Calculated properties

r2SCAN+D4 run on HgBi2 [P-3m1], (10-11) surface, 9.4 Å film finished: vacuum work function = 4.04 eV
MEAM (force field) run on Mn-Fe compound Mn2Fe [C2/m] finished: softest optical mode frequency at q = 0 (negative if unstable) = 100.2 cm-1